Computed values

compound & symmetry & case & method & remark & result \\
\hline
am-InGaZnO$_{4}$ & - & O atom (bonded to 3 In and 1 Ga; 3.18 Å from the defect) at interstitial H (charge -1; as a hydroxyl; nearest metals Zn at 2.5 Å, Zn at 2.6 Å, In at 2.6 Å, In at 2.8 Å and Ga at 2.9 Å) & HSE06 on r2SCAN geometries & such values missed their lab check; a learned potential made the glass; metals trap two of the electrons, and in HSE06 such forms are almost never as stable as charge +1; includes a lasting rearrangement of the glass; the sign means little, as η is near 1 & ¹⁷O quadrupolar coupling constant C_Q 2.24 MHz \\
additional C atom in a-WSi$_{2}$ & - & averaged over cells & r2SCAN & not checked against measurements; a cell of the glass isn't fully settled; a learned potential made the glass & zero-point correction to the activation energy of diffusion -0.04 eV \\
the reaction Ti(N(CH3)2)2(Cp)* → Ti(N(CH3)2)(Cp)* + N(CH3)2* on Al-terminated γ-TiAl(110) & - & - & harmonic transition-state theory on optB88-vdW//rev-vdW-DF2 & the same calculation in rev-vdW-DF2 missed its lab check on barriers; the program warned about an electronic state & 200 °C forward rate constant, log10(k/s⁻¹) 7.3; 300 °C forward rate constant, log10(k/s⁻¹) 8.4; 400 °C forward rate constant, log10(k/s⁻¹) 9.1; log10 of the reverse rate constant in s⁻¹ at 300 °C, per site at unit coverages 4.9 \\
atomic Cl adsorbed on Si(111), with one OH on each top Si atom & - & adsorbate surface density 0.87 × 10¹⁸ m⁻² & RPBE-D3//r2SCAN+rVV10 & not checked against measurements; a self-trapped state could be lower; the gap nearly closes, so it's sensitive to the cell and method; an idealized termination & ΔE$_{ads}$ (negative means binding) -2.23 eV; E$_{ad}$ referenced to 0.5 Cl$_{2}$ -0.93 eV \\
wurtzite GaN & P63mc & Si on N's site, net spin 1 μB at charge +2 and 2 μB at charge +1, in a metastable form at charge +1 & HSE06 & it has rearranged away from the named sites; one charge is never the lowest (negative U); the same atoms are lower as another defect; such values missed their lab check & Franck–Condon relaxation energy in charge state +2 after a vertical transition from charge state +1 0.67 eV; mean number of phonons emitted (Huang–Rhys factor) on relaxing in charge state +2 from the charge +1 geometry 26; energy of the effective phonon mode at charge +2, 1D configuration coordinate for the +2/+1 transition 21 meV; Franck–Condon relaxation energy in charge state +1 after a vertical transition from charge state +2 0.77 eV; mean number of phonons emitted (Huang–Rhys factor) on relaxing in charge state +1 from the charge +2 geometry 28; energy of the effective phonon mode at charge +1, 1D configuration coordinate for the +2/+1 transition 24 meV \\
SiH2Me2 adsorbed on α-cristobalite SiO2(101) with 4.9 single silanols per nm² & - & associative (non-dissociative) adsorption at 0.61 nm⁻² & ωB97M-V//r2SCAN+rVV10 & the same calculation in r2SCAN+rVV10 missed its lab check & ΔE$_{ads}$ (negative means binding) -0.40 eV \\
amorphous oxide with a metal composition of In:Ga:Zn = 4:2:3 & - & In atom (bonded to 5 O; 3.21 Å from the defect) at an O vacancy holding one H (charge +1; as H on metal; the missing O was bonded to 1 In, 1 Ga and 1 Zn; nearest metals Ga at 2.0 Å, Zn at 2.0 Å, In at 2.2 Å, In at 3.2 Å and In at 3.3 Å) & HSE06 on r2SCAN geometries & such values missed their lab check, which had only other elements; a learned potential made the glass; includes a lasting rearrangement of the glass & C_Q (e²qQ/h) of ¹¹⁵In -161 MHz \\
beta-Si$_{3}$N$_{4}$ & - & Si-site Mn, charge +1, spin 1, about Cs symmetry, nucleus: N with 1 Mn at 1.77 Å and 2 Si at 1.77 Å, 1.77 Å from the atom with the most spin & DD-PBE0 on HSE06 geometries & - & isotropic ¹⁴N hfcc -5.45 MHz; axial part b of the ¹⁴N hyperfine interaction (A∥ = a$_{iso}$ + 2b) -1.65 MHz; ¹⁴N nuclear quadrupole coupling constant -1.57 MHz; N↑ − N↓ in the atom's Voronoi cell -0.002 electrons \\
SiO$_{2}$-covered Si(111) & - & O atom (bonded to 2 Si at 1.60 Å with an angle of 134°; 3.0 Å from the defect's centre; 5.2 Å into the amorphous SiO2 from the interface) at interstitial H (charge -1; 6.0 Å into the amorphous SiO2 from the interface) in a stack & PBEsol ΔSCF on HSE06 geometries & atoms' shifts narrowly missed their lab check; one small model of the interface & O 1s BE shift (reference: mean peak position inside the amorphous SiO$_{2}$, defect absent) -0.79 eV; initial-state contribution to the O 1s core-level shift relative to the mean line position inside defect-free amorphous SiO$_{2}$ -0.76 eV; final-state relaxation component of the oxygen 1s photoemission shift from the average line inside the amorphous SiO$_{2}$ before the defect is introduced -0.03 eV \\
monoclinic HfO$_{2}$ & - & C-Nb pair (C$_{O}$–Nb$_{Hf}$), q = +3, 3-coordinate O site, point group C1 & HSE06 at r2SCAN's lattice & the structure may be metastable in r2SCAN & average distance between the defect C atom and 2 neighboring O atoms 1.471 Å \\
bare Ru(0001) & - & N atom (in C6H18HfN3; bonded to 2 C and Hf) of the adsorbed product of the step Hf(NMe2)4 → Hf(NMe2)3* + NMe2*, coverage 0.99 per nm² & r2SCAN on r2SCAN+rVV10 geometries & the product may have lower forms; the hole is probably overscreened in this small cell & net Bader charge of the core-ionized nitrogen atom, core-hole charge included -1.20 e; core-hole-induced increase in the adsorbate's Bader electron count (overestimates CT) 0.73 \\
Rh in place of one Ti atom 1.0 Å below the Si-terminated C54-TiSi2(111) surface & - & axes a < b < c & rev-vdW-DF2 & the clean surface is partly reconstructed & Rh height above the topmost atoms of the clean surface -1.22 Å; Rh offset from the lattice site 0.26 Å; shortest d(Rh–Si) 2.41 Å; net Bader charge of Rh -0.96 e; max. host atom displacement 0.22 Å \\
gas-phase dissociative ionization e⁻ + Se(SiMe3)Cl → Se(SiMe3) + Cl⁺ + 2 e⁻ & - & - & r2SCAN-D4//ωB97X-D3(BJ) & not checked against measurements & thermochemical onset at 0 K 15.66 eV \\
Cu & #225 & substitutional Mo-P pair (both on Cu sites), cell with 108 lattice sites, actual separation 2.43 Å, nominal site separation 2.53 Å, 4 mutual host neighbours & r2SCAN & - & nearest P–Cu separation 2.48 Å; off-center displacement of P 0.03 Å \\
Mo5Si3 & I4/mcm & 0.2 at.% excess Mo & r2SCAN + dilute-defect thermodynamics & this method missed its lab check on diffusion in compounds; a lower path may exist & effective activation energy for divacancy-mediated diffusion along the c axis at 300 °C (formation + migration) 4.39 eV \\
In substituting for Si in free-standing monolayer MoSi$_{2}$N$_{4}$ & - & - & HSE06 & not checked against measurements & formation energy when neutral (from solid In and diamond-structure Si) 4.91 eV \\